{"formula": "[WOF4(OH)]2- (solvent: water)", "case": "spin-1/2 octahedral complex", "xc": "ωB97M-V/SMD//B3LYP-D4 with no outer waters", "intrinsic atomic orbital charge on W [e]": 2.02, "mean intrinsic atomic orbital charge per F ligand [e]": -0.67, "intrinsic atomic orbital charge on the hydroxide ligand [e]": -0.55, "intrinsic atomic orbital charge on the oxo ligand [e]": -0.80, "intrinsic atomic orbital charge on the most positive H [e]": 0.381, "spin population on W": 0.93}